With r²SCAN + T-matrix, we obtain for a bromine dopant on a nitrogen site in AlN (aluminum nitride) (charge state +2) (remark: not checked against measurements; the defect's scattering is probably a little low; a charged defect's resonance can depend on the cell's size) a lowest resonant phonon-scattering frequency (sharp or broad, from the scattering phase shifts) of 4.4 THz. With r²SCAN + T-matrix, we obtain for an antimony dopant on an indium site in ZnInGaO4 (zinc indium gallium oxide) [R3m] (ordered model, q = +2) (remark: not checked against measurements; the defect's scattering is probably a little low; a charged defect's resonance can depend on the cell's size; the real, disordered material conducts heat much less well) a lowest resonant phonon-scattering frequency (sharp or broad, from the scattering phase shifts) of 2.5 THz. With PBEsol (partly with r²SCAN force constants) + T-matrix, we obtain for an oxygen substitutional in cubic diamond (C) (+1 charge state with 1 unpaired e⁻) (remark: not checked against measurements; leaves out scattering by the defect's spin or reorientation; from a small supercell, whose images affect the defect strongly) a lowest resonant phonon-scattering frequency (sharp or broad, from the scattering phase shifts) of 14 THz. With PBEsol (partly with r²SCAN force constants) + T-matrix, we obtain for an interstitial chromium atom in 3C-SiC [F-43m] (net charge: +1, number of unpaired electrons: 5) (remark: not checked against measurements; the defect's scattering is probably a little low; a charged defect's resonance can depend on the cell's size; leaves out scattering by the defect's spin or reorientation) a lowest resonant phonon-scattering frequency (sharp or broad, from the scattering phase shifts) of 7.1 THz.